Computed values

According to DFT-r2SCAN, P-doped 4H-SiC (P6₃mc, 3.0×10²¹ cm⁻³, 6.25% of C sites substituted) (periodic array of neutral dopants, site beside 4 Si (hexagonal), at the undoped r2SCAN lattice, site symmetry 3m, no spin-orbit coupling) (remark: not checked against measurements; another form is close in energy, and other methods may prefer it; its carriers are neither clearly free nor bound) has a calculated center of gravity of the in-gap impurity band relative to the valence-band maximum of 2.05 eV, a calculated low-energy edge of the impurity band in the forbidden gap, measured from the VB top of 0.95 eV, a calculated maximum energy of the in-gap impurity band (IB), referenced to Ev of 2.62 eV, an in-gap impurity band filling of 50 %, a P character of the in-gap impurity band of 9 % and an in-gap IB weight on the NN atoms of P of 32 %.
According to r2SCAN on HSE06 geometries, Zn on Ga's site in beta-Ga2O3 in C2/m (charge 0, spin 1/2, on the Ga site with 4 O at a mean 1.84 Å, about Cs symmetry) has a total gallium spin population of -0.02 electrons, a total oxygen spin population of 0.98 electrons and a total zinc spin population of 0.04 electrons.
According to HISS, Si-site Cr in beta-Si3N4 in P6_3/m, No. 176 (net spin 3 μB at charge -1 and 4 μB at charge -2) has a ΔQ in the one-dimensional configuration coordinate diagram (-1/-2) of 1.20 amu^½ Å and a largest shift in atomic position between the relaxed -1 and -2 charge states of 0.13 Å.
According to HSE06-D3//r2SCAN+rVV10, acetylacetone (enol) adsorbed on diamond(100)-(2×1), with one H on each dimer atom (coverage 0.99 per nm², intact) (remark: not checked against measurements) has an electronic adsorption energy ΔE_ads, exothermic negative of -0.50 eV.
According to harmonic transition-state theory on rev-vdW-DF2, the decomposition of surface-bound SiF3N(CH3)2 to surface-bound N(CH3)2 and SiF3 on silicon-terminated C54-TiSi2(111) (remark: this method missed its lab check on barriers; the barrier may be too low, as DFT didn't follow the whole path; DFT didn't follow the whole path) has a decadic logarithm of the forward rate coefficient in s⁻¹ at 200 °C of 5.4, a decadic logarithm of the forward rate coefficient in s⁻¹ at 300 °C of 6.5, a decadic logarithm of the forward rate coefficient in s⁻¹ at 400 °C of 7.3, a log10 of the reverse rate coefficient in s⁻¹ per surface site at 300 °C, for unit coverages of the reacting species of 4.3 and a log10 of the reaction probability per gas-surface collision at 300 °C of -6.4.
According to DFT-PBEsol, the Ru(0001)/β-Si3N4(0001) CSL heterointerface containing Zn (one solute atom per 1.58 nm², matched at 25:3 surface cells, rotated by 30°, Si3N4 strained by 2.6% and 2.6%) (remark: the same calculation in r2SCAN missed its lab check; an idealized interface, with no sites tried inside the Si3N4; includes a transfer of charge that parted faces wouldn't have) has an effect of solute on work of separation, per solute atom, Rice-Wang (positive = cohesion-enhancing, negative = embrittling), Si3N4-side fracture surface carrying the solute of 0.50 eV.
According to rev-vdW-DF2, NH adsorbed on Cu(111) has a closest N(ads)–Cu(surf) contact of 1.90 Å and a N-H bond length of the adsorbed species of 1.02 Å.
At the r2SCAN+rVV10//rev-vdW-DF2 level, c-[CH(O)CHCHCHCHCH]* + O* → c-[CCHCH(O)CHCHCH]* + OH* on Ir(211) (remark: not checked against measurements) shows a surface reaction energy ΔE, each adsorbate in its own cell of 0.54 eV.
According to DFT-HSE06, Fe on a lattice site in diamond cubic Si in Fd-3m, No. 227 (charge +1, spin 3/2, about Cs symmetry, nucleus: Si with 3 Si at 2.32 to 2.37 Å and 1 Fe at 2.39 Å, 2.39 Å from the atom with the most spin, mean of 2 alike) (remark: not fully relaxed; may be spin-contaminated; not a gapped ground state in this method; sensitive to the k-mesh) has a Voronoi spin population of the atom of -0.168 electrons, a site-projected net spin of s character (PAW sphere) of -0.013 electrons, an atomic p spin population ρp (PAW sphere) of -0.082 electrons and a d-orbital spin population in the atom's PAW sphere of 0.002 electrons.
According to rev-vdW-DF2, tmeda adsorbed on Ni(111) (tmeda: tetramethylethylenediamine) (remark: this method missed its lab check on binding energies) has a ΔG of adsorption at 200 °C and a pressure of 10 Pa, harmonic adsorbate model of -0.07 eV, a ΔG of adsorption at 300 °C and a pressure of 10 Pa, harmonic adsorbate model of 0.24 eV and a ΔG of adsorption at 400 °C and a pressure of 10 Pa, harmonic adsorbate model of 0.54 eV.
At the r2SCAN ΔSCF on r2SCAN+rVV10 geometries level, a surface Zr atom (bonded to 5 O, and to F of the adsorbate; 1.0 Å below the adsorbate-free surface's top heavy atom) beside reacted NF3 (split into NO (with O from the slab, with no bond to the surface) and 3 × F (on Zr)) on clean monoclinic ZrO2(-111) surface (coverage 0.75 per nm²) (remark: its lab check passed, but had no case like this; its calibration, in a metal, may not carry over; other products may be lower; less sure for a transition metal in a compound) shows an EB(Zr 3d5/2) (adsorbate-free surface E_vac = 0, calibrated to one experimental line) of 187.12 eV.
At the DFT-r2SCAN level, an H atom (neighbours Ga at 1.65 Å (which has 3 O), Zn at 1.74 Å (3 O); nearest O at 2.40 and 2.59 Å) at an O vacancy holding one H (charge +1; as H on metal; the missing O was bonded to 1 Ga and 2 Zn; nearest metals Ga at 1.9 Å, Zn at 2.1 Å, Zn at 2.2 Å, Zn at 3.0 Å and Ga at 3.0 Å) in low-density a-InGaZnO4 model with ρ = 5.24 g·cm⁻³ (remark: such values missed their lab check, which had only other elements; a learned potential made the glass; includes a lasting rearrangement of the glass) shows a ²H quadrupolar coupling constant (C_Q) of 0.085 MHz and a ηQ of 0.11.
According to r2SCAN+rVV10//rev-vdW-DF2, the surface reaction CHCC_ads → CH_ads + C2_ads on NbSi2(10-12), Si termination (remark: not checked against measurements; the surface itself rearranges) has a surface reaction energy ΔE, each adsorbate in its own cell of 0.39 eV.
At the DD-PBE0 level, the F_O defect in a-In-Zn-O (In/Zn = 1/1) (at an O site originally bonded to Zn at 1.96 Å, In at 2.02 Å, In at 2.14 Å) (remark: a learned potential made the glass; not checked against measurements; one site in one model) shows a trap depth Ec − Et (+1/-1) of -0.68 eV.
At the HSE06 on r2SCAN geometries level, the (111) intrinsic stacking fault in zinc telluride (ZnTe) in F-43m, No. 216 (under 3% tensile strain along the plane's normal, counting the work against that constant stress, repeated every 51 Å) (remark: not checked against measurements; a shift away from the gap comes only from the repetition) shows a calculated band-gap shrinkage of 0.003 eV, a valence band edge shift with respect to the perfect crystal of 0.008 eV and a conduction band offset relative to the perfect crystal (positive upward) of 0.005 eV.
At the DFT-r2SCAN level, an O vacancy occupied by a single H atom in amorphous In-Ga-Zn-O (In:Ga:Zn = 10:1:1) (charge +1, with H bonded to In at 1.84 Å, In at 1.99 Å, and 2.79 Å from the nearest O) (remark: a learned potential made the glass; this method's wavenumbers just missed their lab check) shows a highest hydrogen mode frequency, harmonic of 1484 1/cm and a net atomic charge of H from Bader analysis of -0.45 e.